Simulation summary

According to r²SCAN, Se at the O position in tetragonal ZrO2 in P42/nmc, no. 137 (remark: this charge state isn't settled) has a distance from the Se atom to its nearest neighbour, Zr (charge -2) of 2.41 Å, a displacement of the Se atom from the lattice site (charge -2) of 0.38 Å, a distance from the Se atom to its nearest neighbour, Zr (charge -4) of 2.51 Å and a displacement of the Se atom from the lattice site (charge -4) of 0.42 Å.